DFT results

| Formula | Symmetry | Case | Theory | Remark | Surface energy γ [J/m^2] |
|---|---|---|---|---|---|
| PbSiF6 | P-1 | (-112) surface | r2SCAN+rVV10 | - | 0.46 |
| La2ZnO4 | Pnma | (210) surface | r²SCAN | - | 0.67 |
| YTcRu | Ima2 | (110) face | r²SCAN | - | 1.83 |
| Na₂BiInSe₄ | P2/c | (010) face | r²SCAN | perhaps lowered by a distortion | 0.23 |
| wurtzite BAs | P63mc | (11-20) surface | r²SCAN | - | 1.33 |
| YThB₅ | Pc | (011) face | r²SCAN | - | 1.83 |
| Zr₃B₄N | R3̄m | (101̄4) face | GGA-PBEsol | - | 3.22 |
| CoNi₂Si₆ | Immm | (010) face, no spin | r²SCAN | - | 1.53 |
| Ag3Au3Ge10P12 | R3m | (10-11) surface | r2SCAN+rVV10 | - | 0.78 |
| CoNiGe₄ | P4/mmm | (201) face, no spin | r²SCAN | - | 1.05 |
| AgGaSnSiP4 | I-4 | (110) surface | r²SCAN | may be polar | 0.84 |
| Rb₃KLi₂Fe₂F₁₂ | R3m | (011̄2) face, another cut | r²SCAN | - | 0.42 |